1. bare Ru(0001) slab, reaction Ru(tmm)(CO)3 → Ru(tmm)(CO)2* + CO* (Ru(tmm)(CO)3 = tricarbonyl(trimethylenemethane)ruthenium) at a full inhibitor layer of butyltrihydroxysilane (bound by Si(nBu)(OH)3 → SiC4H11O3* + ½ H2; 5.1 per nm²), less one molecule per cell,, 1.57 nm² periodic slab model: rev-vdW-DF2//r²SCAN+rVV10 (remark: not checked against measurements; the reference layer relaxed to a lower form) energy change of reaction from isolated reactants to adsorbed products 0.73 eV
2. clean TiN(100) surface, reaction C6H4N3* + H2 → benzotriazole + H* at a full inhibitor layer of benzotriazole (bound by benzotriazole → C6H4N3* + ½ H2; 5.0 per nm²), 1.78 nm² supercell, gas pressure 10 Pa: transition-state theory on optB88-vdW//r²SCAN+rVV10 (remark: r2SCAN+rVV10 missed its lab check on layers' densities and losses; the loss may only thin the layer) common logarithm of the net per-site reaction rate in s⁻¹ at 150 °C, competition from other reactions ignored -14.7, common logarithm of the net per-site reaction rate in s⁻¹ at 250 °C, competition from other reactions ignored -10.3, common logarithm of the net per-site reaction rate in s⁻¹ at 350 °C, competition from other reactions ignored -7.2, common logarithm of the net per-site reaction rate in s⁻¹ at 450 °C, competition from other reactions ignored -5.1
3. hydroxylated monoclinic HfO2(-111), with 2.3 terminal OH and 2.3 bridging OH per nm², butanethiol adsorbed, 1.31 nm² cell: r²SCAN+rVV10 (remark: not checked against measurements) molecular adsorption energy, E(surface + molecule) − E(surface) − E(molecule) -1.26 eV
4. SiOCH, modeled as methylated amorphous SiO$_2$ with 2.8 Si-CH$_3$ and 1.4 OH per nm², HCl adsorbed on a full inhibitor layer of acetic acid (bound by AcOH + OH* → C2H3O2* + H2O; 0.7 per nm²), 1.45 nm² periodic slab model: r²SCAN+rVV10 (remark: one patch of a glass that a learned potential made; the slab may have a lower form) change in the cell's dipole moment on adsorption (positive if its positive end points outward) -0.22 e Å, ZPVE contribution to the adsorption energy 0.05 eV, harmonic entropy change of adsorption, ΔS$_{ads}$(250 °C, 1 bar) -120 J/(mol K)
5. wz-CoO(0001) with 5.7 bridging OH nm⁻², as a model of the native oxide on cobalt, (cyclopentadienyl)tris(dimethylamido)hafnium adsorbed, 1.40 nm² periodic slab model: r²SCAN+rVV10 (remark: not checked against measurements; includes a rearrangement of the surface) molecular adsorption energy, E(surface + molecule) − E(surface) − E(molecule) -1.89 eV
6. bare W(110) slab, (cyclopentadienyl)tris(dimethylamido)hafnium adsorbed on a full inhibitor layer of butanethiol (bound by BuSH → C4H9S* + ½ H2; 6.1 per nm²), less one molecule per cell,, 1.48 nm² supercell, gas pressure 10 Pa: transition-state theory on r²SCAN+rVV10 (remark: not checked against measurements; the reference layer relaxed to a lower form; with estimated vibrations) log10 θ$_{mol}$,eq (fractional, non-reactive) at 250 °C -9.9
7. disordered RuO$_2$ layer on Ru(0001), with 3.8 OH per nm² (a model of ruthenium's native oxide), reaction Ru(chd)(CO)3 → Ru(chd)(CO)2* + CO (Ru(chd)(CO)3 = tricarbonyl(1,3-cyclohexadiene)ruthenium), 1.57 nm² periodic slab model: r²SCAN+rVV10 (remark: not checked against measurements; one patch of a glass that a learned potential made) reaction energy from the separated reactants to the separated products, with the surface annealed -0.55 eV
8. bare Rh(111) slab, reaction Ru(EtCp)2 → Ru(EtCp)* + EtCp* (Ru(EtCp)2 = bis(ethylcyclopentadienyl)ruthenium), 0.99 nm² periodic slab model: r²SCAN+rVV10 (remark: this method missed its lab check on barriers; a higher saddle may lie on the way; crowded by its periodic images; r2SCAN+rVV10's magnetism here may be an artefact; the adsorbed molecule has a nearly broken bond) reaction barrier from the adsorbed state 0.13 eV
9. Si(110) at 1 ML H coverage (one H on every top-layer Si), reaction Si3H8 → SiH2(SiH3)* + SiH3* (opening one of the surface's Si-Si bonds), 1.25 nm² supercell, gas pressure 10 Pa: transition-state theory on r²SCAN+rVV10 (remark: this method missed its lab check on sticking probabilities; with estimated vibrations) log10(ν / s⁻¹) of the reaction out of the adsorbed state at 250 °C 11.7, log10 of the forward rate constant from the adsorbed state (s⁻¹) at 250 °C -17.5
10. bare Cu(111) slab, reaction Ru(EtCp)2 → C14H17Ru* + H* (by C-H scission; Ru(EtCp)2 = bis(ethylcyclopentadienyl)ruthenium) at a full inhibitor layer of butylsilane (bound by SiH3(nBu) → SiC4H11* + ½ H2; 6.1 per nm²), less one molecule per cell,, 1.48 nm² periodic slab model: optB88-vdW//r²SCAN+rVV10 (remark: not checked against measurements; a product has no bond to the surface, and might desorb) energy change of reaction from isolated reactants to adsorbed products 1.02 eV